| Crystal | Symmetry | Theory | Result |
|---|---|---|---|
| LiSrLaF6 | P3 | a photodiode's simulation (drift-diffusion, with HSE06's gap and AMSET on r2SCAN's bands) | bandwidth-efficiency product (BEP) 0.00 GHz; QE at 193 nm 0.00 % |
| wakefieldite-(Nd) (NdVO$_4$) | - | Boltzmann equation in r2SCAN | coherence fraction κ$_C$/(κ$_P$ + κ$_C$) at 300 K from r2SCAN BTE calculations 3.00 %; max/min LTC anisotropy at 300 K (DFT-r2SCAN + BTE) 1.32; worst-direction phonon thermal conductivity k$_{ph}$ at 300 K (Boltzmann transport, r2SCAN) 8.33 W/mK; average phonon linewidth-to-frequency ratio at 300 K from the Boltzmann transport equation with r2SCAN 1.90 %; r²SCAN-calculated mean κ$_{ph}$ at 300 K 9.2 W/mK |